Q: What does LDA on r²SCAN+rVV10 geometries give for a freestanding (100)-oriented ZrO2 thin film 6 cation layers thick, cut from the ferroelectric orthorhombic Pca2_1 phase (polar axis c, 1 by 2 supercell, bare, Hf_Zr doping at 1 per 51 Å² cell, dopants in the subsurface cation layer) (remark: not checked against measurements; the doped film is only metastable)?
A: The solution energy (taking up monoclinic HfO2 and giving off monoclinic ZrO2) is 0.046 eV per Hf and the dopant-induced shift in the vacuum-level step ΔE_vac (dopant side minus far side) is -0.02 eV.